crystal	symmetry	theory	remark	formation energy per atom [eV/atom]	lab value
monoclinic ScBSb<sub>2</sub>	Cm	GGA-PBE	-	-0.17	-
orthorhombic ordered NbGa<sub>0.75</sub>Al<sub>0.25</sub>	Pmmm	rSCAN	doubtful: it includes the strain energy of another functional's geometry	-0.31	-
trigonal GeWS<sub>2</sub>Te<sub>2</sub>	P3m1	SevenNet-0 (machine-learned potential)	doubtful: it includes the strain energy of another functional's geometry	-0.29	-
tetragonal barium titanium lead oxide Ba<sub>2</sub>TiPbO<sub>6</sub>	P4/mmm	SCAN	-	-2.69	-
WMoTe4	P-6m2	rev-vdW-DF2	-	-0.15	-
orthorhombic Ge<sub>3</sub>SSe<sub>2</sub>	Immm	DFT-LDA	doubtful: it includes the strain energy of another functional's geometry	-0.27	-
TiReFeRh	P4mm	DFT-LDA	-	-0.11	-
trigonal zirconium niobium vanadium nitride ZrNb<sub>4</sub>VN<sub>6</sub>	P3m1	GGA-PBE	doubtful: it includes the strain energy of another functional's geometry	-1.08	-
Al4NPAs2	P-42m	WC	doubtful: it includes the strain energy of another functional's geometry	-0.53	-
triclinic ordered BaSe<sub>0.75</sub>S<sub>1.25</sub>	P1	DFT-LDA	-	-1.53	-
Pt4S3Se3Te2	Pm	PBE+D3(BJ)	-	-0.22	-
tetragonal W<sub>4</sub>BS	I-4m2	AM05	-	0.36	-
trigonal ordered Sn<sub>0.75</sub>Ge<sub>0.25</sub>SSe	P-3m1	PET-OMAD-S+D3(BJ) (machine-learned potential)	-	-0.40	-
trigonal magnesium cadmium zinc oxide MgCdZnO<sub>3</sub>	P3m1	MACE-MPA-0 (machine-learned potential)	-	-1.79	-
cubic intermetallic KBi<sub>2</sub>	Fd-3m	r²SCAN	doubtful	-0.33	-
orthorhombic strontium lead titanium oxide SrPbTi<sub>2</sub>O<sub>6</sub>	Imm2	GGA-PBEsol	-	-2.85	-
tetragonal strontium tin rhodium oxide SrSnRhO<sub>4</sub>	I4mm	GGA-PBE	doubtful: it includes the strain energy of another functional's geometry	-1.34	-
tetragonal Ba<sub>3</sub>Ca<sub>3</sub>GaBiO<sub>2</sub>	P-4m2	DFT-LDA	-	-1.60	-
low cristobalite (silicon(IV) oxide)	-	r²SCAN	-	-3.01	formation enthalpy = -909.5 kJ/mol, or -3.142 eV/atom (α-cristobalite, 298 K)
cubic potassium lead copper bromide K<sub>2</sub>PbCuBr<sub>6</sub>	Fm-3m	GGA-PBEsol	-	-1.15	-
tetragonal strontium lead titanium oxide Sr<sub>2</sub>PbTiO<sub>6</sub>	I4/m	r²SCAN	-	-2.66	-
tetragonal intermetallic NiCu<sub>2</sub>Al<sub>3</sub>	P4/mmm	DFT-LDA	-	-0.37	-
tetragonal SrHfSb<sub>2</sub>Te<sub>2</sub>	P4mm	PET-OMat-S (machine-learned potential)	-	-0.73	-
tetragonal Na<sub>2</sub>Li<sub>2</sub>OI<sub>2</sub>	I4/mmm	SevenNet-0 (machine-learned potential)	-	-1.41	-